DFT-r2SCAN predicts that Zn2SiO4 (zinc silicate) (space group Pmn2_1) has a maximum thickness-extensional electromechanical coupling k_t² of 5.9 %, a piezoelectric charge coefficient d_33 along the direction of its maximum of 7.6 pC/N, a highest longitudinal piezoelectric stress constant of 0.73 C/m², a highest e31,f of a substrate-clamped film of 0.69 C/m², a maximum longitudinal piezoelectric voltage coefficient of 121.1 mV m/N and a max. harvester FoM e31,f²/ε of 8.1 GPa.
r²SCAN+rVV10 predicts that K2NaSbSeS3 (space group P21) has a maximum thickness-extensional electromechanical coupling k_t² of 6.2 %, a piezoelectric charge coefficient d_33 along the direction of its maximum of 25.7 pC/N, a highest longitudinal piezoelectric stress constant of 0.39 C/m², a highest e31,f of a substrate-clamped film of 0.48 C/m², a maximum longitudinal piezoelectric voltage coefficient of 294.2 mV m/N and a max. harvester FoM e31,f²/ε of 2.9 GPa.
DFT-r2SCAN gives SiO2 (silica) (space group Ama2) a maximum thickness-extensional electromechanical coupling k_t² of 0.8 %, a piezoelectric charge coefficient d_33 along the direction of its maximum of 2.4 pC/N, a highest longitudinal piezoelectric stress constant of 0.13 C/m², a highest e31,f of a substrate-clamped film of 0.11 C/m², a maximum longitudinal piezoelectric voltage coefficient of 71.0 mV m/N and a max. harvester FoM e31,f²/ε of 0.4 GPa.
DFT-r2SCAN predicts that BaMgO2 (space group P3_121) has a maximum thickness-extensional electromechanical coupling k_t² of 2.5 %, a piezoelectric charge coefficient d_33 along the direction of its maximum of 7.9 pC/N, a highest longitudinal piezoelectric stress constant of 0.61 C/m², a highest e31,f of a substrate-clamped film of 0.95 C/m², a maximum longitudinal piezoelectric voltage coefficient of 69.3 mV m/N and a max. harvester FoM e31,f²/ε of 8.5 GPa.
DFT-r2SCAN gives Ba2MoO5 (space group P2_12_12_1) a maximum thickness-extensional electromechanical coupling k_t² of 0.0 %, a piezoelectric charge coefficient d_33 along the direction of its maximum of 0.6 pC/N, a highest longitudinal piezoelectric stress constant of 0.04 C/m², a highest e31,f of a substrate-clamped film of 0.09 C/m², a maximum longitudinal piezoelectric voltage coefficient of 3.0 mV m/N and a max. harvester FoM e31,f²/ε of 0.1 GPa.
DFT-r2SCAN predicts that CaGeN2 (space group Pca2_1) has a maximum thickness-extensional electromechanical coupling k_t² of 0.2 %, a piezoelectric charge coefficient d_33 along the direction of its maximum of 1.5 pC/N, a highest longitudinal piezoelectric stress constant of 0.27 C/m², a highest e31,f of a substrate-clamped film of 0.47 C/m², a maximum longitudinal piezoelectric voltage coefficient of 13.6 mV m/N and a max. harvester FoM e31,f²/ε of 1.8 GPa.
r²SCAN+rVV10 predicts that Mg3Te2I2 (space group Pmn2_1) has a maximum thickness-extensional electromechanical coupling k_t² of 5.3 %, a piezoelectric charge coefficient d_33 along the direction of its maximum of 12.2 pC/N, a highest longitudinal piezoelectric stress constant of 0.35 C/m², a highest e31,f of a substrate-clamped film of 0.19 C/m², a maximum longitudinal piezoelectric voltage coefficient of 187.0 mV m/N and a max. harvester FoM e31,f²/ε of 0.6 GPa.
DFT-r2SCAN predicts that BiGaO3 (space group Pmc2_1) has a maximum thickness-extensional electromechanical coupling k_t² of 22.2 %, a piezoelectric charge coefficient d_33 along the direction of its maximum of 34.6 pC/N, a highest longitudinal piezoelectric stress constant of 4.63 C/m², a highest e31,f of a substrate-clamped film of 3.64 C/m², a maximum longitudinal piezoelectric voltage coefficient of 108.1 mV m/N and a hydrostatic charge constant (d_h) of 19.6 pC/N.
a symmetry test for piezoelectricity predicts that Cs5Ta2Nb3O10F10 (space group I4/m) has a maximum thickness-extensional electromechanical coupling k_t² of 0.0 %, a piezoelectric charge coefficient d_33 along the direction of its maximum of 0.0 pC/N, an abs(d_33) of 0.0 pC/N, a highest longitudinal piezoelectric stress constant of 0.00 C/m², a highest e31,f of a substrate-clamped film of 0.00 C/m² and a maximum longitudinal piezoelectric voltage coefficient of 0.0 mV m/N.
r²SCAN+rVV10 gives K2Mg3Te4 (space group Pm) a maximum thickness-extensional electromechanical coupling k_t² of 1.0 %, a piezoelectric charge coefficient d_33 along the direction of its maximum of 16.1 pC/N, a highest longitudinal piezoelectric stress constant of 0.17 C/m², a highest e31,f of a substrate-clamped film of 0.23 C/m², a maximum longitudinal piezoelectric voltage coefficient of 175.5 mV m/N and a max. harvester FoM e31,f²/ε of 0.6 GPa.
DFT-r2SCAN gives NaZnAlS3 (space group Cc) a maximum thickness-extensional electromechanical coupling k_t² of 4.7 %, a piezoelectric charge coefficient d_33 along the direction of its maximum of 10.2 pC/N, a highest longitudinal piezoelectric stress constant of 0.53 C/m², a highest e31,f of a substrate-clamped film of 0.47 C/m², a maximum longitudinal piezoelectric voltage coefficient of 132.6 mV m/N and a max. harvester FoM e31,f²/ε of 3.0 GPa.
r²SCAN+rVV10 gives K3TaSeS3 (space group R3c) a maximum thickness-extensional electromechanical coupling k_t² of 10.4 %, a highest longitudinal piezoelectric stress constant of 0.41 C/m², a highest e31,f of a substrate-clamped film of 0.45 C/m², a max. harvester FoM e31,f²/ε of 2.9 GPa, a hydrostatic charge constant (d_h) of 1.4 pC/N and a highest piezoelectric coupling k² for thickness-shear vibration of 17.8 %.
DFT-r2SCAN gives ZnSiO3 (space group R3c) a maximum thickness-extensional electromechanical coupling k_t² of 12.2 %, a piezoelectric charge coefficient d_33 along the direction of its maximum of 12.8 pC/N, a highest longitudinal piezoelectric stress constant of 4.82 C/m², a highest e31,f of a substrate-clamped film of 1.57 C/m², a maximum longitudinal piezoelectric voltage coefficient of 27.3 mV m/N and a max. harvester FoM e31,f²/ε of 12.5 GPa.
r²SCAN+rVV10 gives BaCdGeS4 (space group Ama2) a maximum thickness-extensional electromechanical coupling k_t² of 1.5 %, a piezoelectric charge coefficient d_33 along the direction of its maximum of 5.0 pC/N, a highest longitudinal piezoelectric stress constant of 0.30 C/m², a highest e31,f of a substrate-clamped film of 0.24 C/m², a maximum longitudinal piezoelectric voltage coefficient of 58.8 mV m/N and a max. harvester FoM e31,f²/ε of 0.8 GPa.
DFT-r2SCAN gives perovskite-type rubidium niobate (space group Amm2) a maximum thickness-extensional electromechanical coupling k_t² of 59.8 %, a highest longitudinal piezoelectric stress constant of 3.94 C/m², a maximum longitudinal piezoelectric voltage coefficient of 260.9 mV m/N, a hydrostatic charge constant (d_h) of 29.9 pC/N, a lowest principal piezoelectric d coefficient (E ∥ polar axis) of -11.0 pC/N and a highest piezoelectric coupling k² for thickness-shear vibration of 96.3 %.
DFT-r2SCAN gives Sc4Ti3O12 (space group R3m) a maximum thickness-extensional electromechanical coupling k_t² of 4.4 %, a piezoelectric charge coefficient d_33 along the direction of its maximum of 9.2 pC/N, a highest longitudinal piezoelectric stress constant of 1.52 C/m², a highest e31,f of a substrate-clamped film of 2.00 C/m², a maximum longitudinal piezoelectric voltage coefficient of 45.0 mV m/N and a max. harvester FoM e31,f²/ε of 12.7 GPa.
DFT-r2SCAN predicts that ε-vanadyl phosphate (space group Cc) has a maximum thickness-extensional electromechanical coupling k_t² of 19.2 %, a piezoelectric charge coefficient d_33 along the direction of its maximum of 20.4 pC/N, a highest longitudinal piezoelectric stress constant of 1.10 C/m², a highest e31,f of a substrate-clamped film of 0.83 C/m², a maximum longitudinal piezoelectric voltage coefficient of 195.9 mV m/N and a max. harvester FoM e31,f²/ε of 6.7 GPa.
DFT-r2SCAN gives chalcopyrite beryllium silicon nitride a maximum thickness-extensional electromechanical coupling k_t² of 0.0 %, a piezoelectric charge coefficient d_33 along the direction of its maximum of 0.2 pC/N, a highest longitudinal piezoelectric stress constant of 0.11 C/m², a highest e31,f of a substrate-clamped film of 0.11 C/m², a maximum longitudinal piezoelectric voltage coefficient of 3.0 mV m/N and a max. harvester FoM e31,f²/ε of 0.2 GPa.
DFT-r2SCAN predicts that wurtzite magnesium oxide (space group P6_3mc) has a maximum thickness-extensional electromechanical coupling k_t² of 34.4 %, a piezoelectric charge coefficient d_33 along the direction of its maximum of 42.1 pC/N, a highest longitudinal piezoelectric stress constant of 1.95 C/m², a highest e31,f of a substrate-clamped film of 2.31 C/m², a maximum longitudinal piezoelectric voltage coefficient of 255.7 mV m/N and a max. harvester FoM e31,f²/ε of 58.6 GPa.
DFT-r2SCAN gives LiYMgWN4 (space group Pc) a maximum thickness-extensional electromechanical coupling k_t² of 37.8 %, a highest longitudinal piezoelectric stress constant of 2.26 C/m², a highest e31,f of a substrate-clamped film of 6.36 C/m², a maximum longitudinal piezoelectric voltage coefficient of 413.2 mV m/N, a max. harvester FoM e31,f²/ε of 90.7 GPa and a highest piezoelectric coupling k² for thickness-shear vibration of 78.1 %.
DFT-r2SCAN gives NaCuSiS3 (space group Cc) a maximum thickness-extensional electromechanical coupling k_t² of 1.8 %, a piezoelectric charge coefficient d_33 along the direction of its maximum of 6.6 pC/N, a highest longitudinal piezoelectric stress constant of 0.38 C/m², a highest e31,f of a substrate-clamped film of 0.35 C/m², a maximum longitudinal piezoelectric voltage coefficient of 83.3 mV m/N and a max. harvester FoM e31,f²/ε of 1.7 GPa.
DFT-r2SCAN gives NaLi7Zn4Se4S4 (space group P3m1) a maximum thickness-extensional electromechanical coupling k_t² of 11.8 %, a highest longitudinal piezoelectric stress constant of 0.77 C/m², a highest e31,f of a substrate-clamped film of 0.68 C/m², a maximum longitudinal piezoelectric voltage coefficient of 270.6 mV m/N, a hydrostatic charge constant (d_h) of 13.7 pC/N and a lowest principal piezoelectric d coefficient (E ∥ polar axis) of -0.5 pC/N.
a symmetry test for piezoelectricity predicts that LiVO3 (lithium metavanadate) (space group C2/c) has a maximum thickness-extensional electromechanical coupling k_t² of 0.0 %, a piezoelectric charge coefficient d_33 along the direction of its maximum of 0.0 pC/N, an abs(d_33) of 0.0 pC/N, a highest longitudinal piezoelectric stress constant of 0.00 C/m², a highest e31,f of a substrate-clamped film of 0.00 C/m² and a maximum longitudinal piezoelectric voltage coefficient of 0.0 mV m/N.
DFT-r2SCAN predicts that KBaTiNbO6 (space group R3m) has a maximum thickness-extensional electromechanical coupling k_t² of 51.2 %, a highest longitudinal piezoelectric stress constant of 7.06 C/m², a highest e31,f of a substrate-clamped film of 15.26 C/m², a maximum longitudinal piezoelectric voltage coefficient of 118.3 mV m/N, a max. harvester FoM e31,f²/ε of 139.1 GPa and a hydrostatic charge constant (d_h) of 24.7 pC/N.